Calculated properties

| formula | system | theory | remark | A_iso(²⁵Mg) [MHz] | anisotropic ²⁵Mg hyperfine coupling constant b (A∥ = a + 2b) [MHz] |
|---|---|---|---|---|---|
| MgO | Sc at the Mg position adjacent to a Mg vacancy defect, charge +2, spin 3/2, about C2v symmetry, nucleus: Mg with 6 O at 2.03 to 2.20 Å, 4.78 Å from the atom with the most spin, mean of 2 alike | r2SCAN on HSE06 geometries | the isotropic part lacks core polarization | 1.19 | -0.19 |